Computed values

Task: estimate the a fit to the RPA's screening (on r2SCAN's bands) result for lanthanum disilicate in #12.
Answer: range-separation parameter μ 1.38 Å⁻¹

Task: estimate the a fit to the RPA's screening (on r2SCAN's bands) result for In$_8$Ga$_3$N$_{11}$ in #36.
Answer: range-separation parameter μ 1.31 Å⁻¹

Task: estimate the a fit to the RPA's screening (on r2SCAN's bands) result for (AsH$_3$)(H$_2$S)$_7$(As$_4$S$_4$)$_4$ in #1.
Answer: range-separation parameter μ 1.19 Å⁻¹

Q: What does a fit to the RPA's screening (on r2SCAN's bands) give for InAl4N5 in P21?
A: The range-separation parameter μ is 1.37 Å⁻¹.

Task: estimate the a fit to the RPA's screening (on r2SCAN's bands) result for In2GaN3 in Cc.
Answer: range-separation parameter μ 1.33 Å⁻¹

Q: What does a fit to the RPA's screening (on r2SCAN's bands) give for CdHfO3 in Pnma?
A: The range-separation parameter μ is 1.45 Å⁻¹.

Q: What does a fit to the RPA's screening (on r2SCAN's bands) give for AcI3 in P63/mmc?
A: The range-separation parameter μ is 1.12 Å⁻¹.

Task: estimate the a fit to the RPA's screening (on r2SCAN's bands) result for AgHg$_2$InS$_4$ in #121.
Answer: range-separation parameter μ 1.21 Å⁻¹